Within r2SCAN+rVV10, an isolated slab with 6 metal-atom layers built from bulk ferroelectric Pca21 Hf0.5Zr0.5O2 in the (001) orientation (polar axis: c, cation order: alternating Hf/Zr planes, NH3 uptake per face: 2 per 26 Å² cell, face labels: by as-cut polarization) (remark: not checked against measurements; the film left that phase as it relaxed, and what it became depends on the search; sensitive to the arrangement of H) is found to have a vacuum level at the polarization's positive face minus that at its negative face of -0.01 eV.